Computed values

crystal	symmetry	system	functional	remark	overall reaction energy per atom removed [eV]
bulk YF$_3$ crystal	Pnma	etch reaction YF3(s) + 2 Hhfac(g) → YF(hfac)2(g) + 2 HF(g)	HSE06-D3(BJ)//r2SCAN+rVV10	only r2SCAN+rVV10 has a lab check's verdict	3.08
α-AlF$_3$(11$\bar{2}$0) slab	-	reaction Al* + 3 F* + CH4(g) → Al vacancy + AlF2(CH3)(g) + HF(g) at a top Al atom (originally bonded to 5 F), lateral cell area of 1.39 nm²	ωB97M-V//r2SCAN+rVV10	r2SCAN+rVV10 missed its lab check on which materials etch	5.75
β-ZrF$_4$ (100) surface	-	reaction Zr* + 4 F* + 3 H2(g) → Zr vacancy + ZrH3F(g) + 3 HF(g) at a top Zr atom (originally bonded to 6 F), lateral cell area of 1.54 nm²	RPBE//r2SCAN+rVV10	r2SCAN+rVV10 missed its lab check on which materials etch	7.33
bulk LaCl$_3$ crystal	P63/m	etch reaction LaCl3(s) + 2 Hhfac(g) → LaCl(hfac)2(g) + 2 HCl(g)	RPBE//r2SCAN+rVV10	only r2SCAN+rVV10 has a lab check's verdict	0.82